low-cristobalite SiO2(101) carrying 4.9 single (Q³) SiOH groups per 100 Å², reaction Ga-O-H* + ZrCl4 → Ga-O-ZrCl3* + HCl (next cycle's ligand exchange; following O-H* + GaMe3 → O-GaMe2* + CH4 and then O-GaMe2* + H2O → O-GaMe(OH)* + CH4 and then O-GaMe(OH)* + H2O → O-Ga(OH)2* + CH4; the grafted Ga is bonded to one O and one OH of the surface), lateral cell size 1.63 nm²; rev-vdW-DF2//r2SCAN+rVV10 (remark: r2SCAN+rVV10 missed its lab check on barriers; the starting surface has a lower form); activation barrier (from the adsorbed state) 0.91 eV; transition-state energy (relative to the separated reactants) -0.60 eV; reverse barrier (from the adsorbed products) 0.02 eV; overall barrier (largest rise from any state to a later one, desorption included) 1.17 eV